crystal; space group; case; functional; remark; ionization potential (IP) [eV]; measured
wurtzite gallium mononitride; P6₃mc; (101̄0) surface, film thickness 5.6 Å; PBE; -; 5.69; "GaN (P63mc): ionisation energy = 7.5 eV (p-type; sum of electron affinity and band gap)"
Y₂Te₂S; -; two-dimensional (2D) nanosheet; LDA; -; 5.87; -
Zr₂S₂TeSe; -; two-dimensional (2D) nanosheet; HSE03; -; 5.64; -
Cd5S3Se2; R3m; (11-20) surface, 4.3 Å film; PBE; -; 5.91; -
B1 lithium chloride; -; (110) surface, film thickness 10.7 Å; optB88-vdW; -; 6.69; -
Zn₄MgSSe₄; R3m; (112̄0) surface, film thickness 6.0 Å; PBEsol; -; 5.77; -
rocksalt potassium fluoride; -; (001) surface, film thickness 21.2 Å; PBEsol; -; 6.06; KF (Fm-3m): ionisation energy = 10.44 eV (photoelectric threshold)
Ge₂Sb₂S₅; P3̄m1; two-dimensional (2D) nanosheet, 2-layer-thick film; HSE06@PBE; -; 5.56; -
AlGaNP; R3m; (112̄0) surface, film thickness 7.1 Å; PBE+D3(BJ); -; 5.30; -
NbTaSc₂O₈; Cmmm; (010) surface, film thickness 3.5 Å; r²SCAN+D3(BJ)-ATM; -; 6.66; -
1T-hafnium(IV) selenide; P3̄m1; two-dimensional (2D) nanosheet, 3-layer-thick film; LDA; -; 5.66; -
cubic diamond (carbon); -; (110) surface, film thickness: 7.5 Å, termination: H; r²SCAN; -; 3.23; -
SnSSe; -; two-dimensional (2D) nanosheet; RPBE+D3; doubtful; 5.98; -
SnGeSe2; Pmc21; sheet, 1 layer; LDA; doubtful; 4.64; -
In₄Se₃S; Pm; two-dimensional (2D) nanosheet, 2-layer-thick film; PBEsol+D3(BJ); doubtful; 5.69; -
O1-nickel(IV) oxide; P3̄m1; two-dimensional (2D) nanosheet, 1-layer; r²SCAN+rVV10; -; 8.77; -
TiSSe; R3m; sheet, 5 layers; LDA; doubtful; 5.99; -
Sn₂Ge₂SeTe₃; Cm; (010) surface, film thickness 4.3 Å; RPBE; -; 4.42; -
In₄Se₂TeS; -; two-dimensional (2D) nanosheet; HSE06; doubtful; 6.25; -
cubic caesium hexafluoroaluminate; Fm3̄m; (110) surface, film thickness 13.0 Å; PBE0@PBE; -; 8.58; -
tetragonal zirconium(IV) oxide; -; (100) surface, film thickness 14.3 Å; PBEsol; -; 5.77; -
Ga₂AlIn₃Se₄Te₂; -; two-dimensional (2D) nanosheet; r²SCAN+rVV10; doubtful; 5.52; -
PdK₂O₂; Immm; (010) surface, film thickness 10.5 Å; PBEsol; -; 2.04; -
Cr₃InO₄Cl₄; Fmm2; two-dimensional (2D) nanosheet, 1-layer; rev-vdW-DF2; doubtful; 5.77; -